{"compound": "non-crystalline InGaZnO₄", "system": "Ga atom (neighbours O at 1.87, 1.89, 2.05 and 2.12 Å; H at 1.56 Å; nearest metal Zn at 2.89 Å; 1.56 Å from the defect) at an O vacancy holding one H (charge -1; as H on metal; the missing O was bonded to 1 In and 3 Ga; nearest metals Ga at 2.0 Å, Ga at 2.2 Å, Ga at 2.5 Å, In at 2.5 Å and In at 2.9 Å)", "method": "LAK on r2SCAN geometries", "remark": "such values missed their lab check; a learned potential made the glass; metals trap two of the electrons, and in HSE06 such forms are almost never as stable as charge +1", "⁷¹Ga quadrupolar coupling constant C_Q [MHz]": -27.8, "η (EFG)": 0.62}